With DFT-r2SCAN, we obtain for 3C-SiC (F-43m) with Mn on 3.12% of the Si sites (1.5×10²¹ cm⁻³) (periodic array of neutral dopants, at the undoped r2SCAN lattice, no spin-orbit coupling) (remark: not checked against measurements) a calculated mean energy of the second-lowest majority-spin Mn d gap level relative to the VBM of 1.56 eV, a calculated bottom of the second-lowest majority-spin Mn d level in the gap (above the valence band edge) of 1.51 eV, a calculated top of the second-lowest majority-spin Mn d level in the gap (above the valence band edge) of 1.63 eV, a filling of the second-lowest spin-majority Mn d state in the bandgap of 2.0 % and a share on Mn of the second-lowest majority-spin Mn d level in the gap of 45 %.